Computed values

When ZrTe2 [P63/mmc] is calculated with r2SCAN+rVV10, the density of states within about 0.4 eV of the Fermi level is 0.292 states/eV per atom and the energy relative to the Cmce structure is 103.5 meV/atom. We ran r2SCAN meta-GGA on cubic F3KPd [Pm-3m] and found that its volume is 15.2 Å³ per atom. When Ba2PbHfO6 [Fm-3m] is calculated with r2SCAN meta-GGA, the volume is 15.1 Å³ per atom. When Pb3HgS3Se [Pm] is calculated with DFT (PBEsol), the mean distance from the Pb site to its 4 nearest neighbours is 2.864 Å. When rhombohedral Al2SSe [R3m] is calculated with PBEsol+D3, the hole mass (harmonic mean over directions) is 0.464 m_e. We ran PBE+U on tetragonal La2NiO5Sr [I4/mcm] and found that its largest spin moment on one atom is 1.710 μB. We ran SevenNet-l3i5 (machine-learned potential) on rhombohedral Cu3Ni2Rh3 [R-3m] (remark: without LO-TO splitting) and found that its top optical phonon is 209 cm⁻¹. We ran r2SCAN meta-GGA on orthorhombic GeSi3W2 [Amm2] (+2.4% biaxial strain in the (001) plane) and found that its volume is 14.4 Å³ per atom. We ran PET-OMAD-S (machine-learned potential) on hexagonal Al5Nb [P6_322] and found that its energy of formation is -0.23 eV per atom. We ran DFT (PBE) on B1 MgO (-1.6% biaxial strain in the (111) plane) and found that its energy relative to the unstrained cell is 6.381 meV/atom and its mean in-plane stress, positive in tension is -6.523 GPa. Measurements on unstrained BiMn (NiAs type, low-temperature phase, P63/mmc) find a saturation moment per atom of 1.92 μB. We ran AM05 on hexagonal BiMn [P6_3/mmc] (+2.4% biaxial strain in the (0001) plane) and found that its net moment is 1.74 μB per atom. We ran DFT (PBE) on ScLuTa2O8 [Imm2] and found that its energy of formation is -3.21 eV per atom.